compound, symmetry, system, method, remark, result
Ta4N5, "I4/m, no. 87", Ru interstitial migration, DFT-r2SCAN, -, "Bader charge on Ru in the most stable configuration 0.87 e; magnetic moment of the ruthenium atom in the minimum-energy configuration 0 μ_B; defect-induced volume change upon relaxation, lowest-energy state 5.6 Å3; minimum Ru-N distance in the ground state 2.18 Å"
Ru atom dissolved interstitially in amorphous TeO2, -, "charge 0, mean over cells' lowest sites", DFT-r2SCAN, a learned potential made the glass, Q_B(Ru) 1.02 e; N↑ − N↓ 0.0 μ_B
OsAl, "Pm-3m, no. 221", Ru replacing Os (Ru_Os), DFT-r2SCAN, -, net Bader charge of ruthenium -1.81 e; local magnetic moment on Ru 0 μ_B; relaxation volume -0.4 Å3; shortest Ru-Al interatomic distance 2.58 Å; shortest Ru-Os interatomic distance 3.00 Å
amorphous Al2O3 with 7.2 OH per nm², -, "Ru atom (in a molecule with no bond to the surface; bonded to 10 C) of intact adsorbed (benzene)(1,3-cyclohexadiene)ruthenium, coverage 0.90 per nm²", r2SCAN on r2SCAN+rVV10 geometries, "one small patch, and a learned potential made the glass; the surface is metastable, as it has a lower form", "net Bader charge of the ruthenium atom in the ground state 0.60 e; QTAIM charge of Ru in the presence of the core hole, including the hole's charge 0.32 e; adsorbate's uptake of Bader electrons in response to core ionisation (overstates the charge transfer) 0.07"